crystal & symmetry & functional & remark & highest optical phonon frequency at Γ [cm-1] \\
\hline
rhombohedral Ba$_{4}$TiSn$_{2}$RuO$_{12}$ & No. 166 & MACE-MPA-0+D3(BJ) (machine-learned potential) & without LO-TO splitting & 770 \\
orthorhombic Cu$_{4}$Hg$_{2}$SnGeTe$_{8}$ & No. 38 & MACE-MPA-0 (machine-learned potential) & without LO-TO splitting & 185 \\
orthorhombic MgCdGe$_{2}$O$_{4}$ & No. 25 & SevenNet-0+D3(BJ) (machine-learned potential) & doubtful: it relaxed to a cell whose proportions differ from the given one's by over 8%; without LO-TO splitting & 611 \\
ZnTi2Te4 & C2/m & PET-OMat-S (machine-learned potential) & without LO-TO splitting & 248 \\
trigonal NiCuIn$_{2}$Bi$_{4}$ & No. 156 & PET-OMat-S (machine-learned potential) & without LO-TO splitting & 143 \\
orthorhombic Au$_{3}$Al$_{5}$ & No. 47 & GGA-PBEsol & without LO-TO splitting & 303 \\
trigonal Mn$_{3}$ZnSeTe$_{3}$ & No. 156 & PET-OMat-S (machine-learned potential) & without LO-TO splitting & 215 \\
rhombohedral CaBi$_{2}$TiO$_{6}$ & No. 146 & SevenNet-l3i5 (machine-learned potential) & without LO-TO splitting & 624 \\
tetragonal Ta$_{2}$MnIn & No. 123 & PET-OMat-S (machine-learned potential) & without LO-TO splitting & 227 \\
monoclinic MoTi$_{3}$S$_{6}$Se$_{2}$ & No. 12 & PET-MAD-S 1.6 (machine-learned potential) & without LO-TO splitting & 389 \\
tetragonal CrFe$_{5}$Al$_{4}$ & No. 123 & MACE-MPA-0 (machine-learned potential) & without LO-TO splitting & 297 \\
Cs4HClBr2 & P2/m & PET-OMAD-S (machine-learned potential) & without LO-TO splitting & 456 \\
cubic WAg & No. 221 & MACE-MPA-0 (machine-learned potential) & without LO-TO splitting & 150 \\
tetragonal Ta$_{4}$Au & No. 87 & EAM (force field) & doubtful: it relaxed to a cell whose proportions differ from the given one's by over 8%; without LO-TO splitting & 151 \\
tetragonal UPTe & No. 129 & N12 & without LO-TO splitting & 333 \\
tetragonal Nb$_{5}$MoCu$_{4}$ & No. 123 & SevenNet-l3i5 (machine-learned potential) & without LO-TO splitting & 181 \\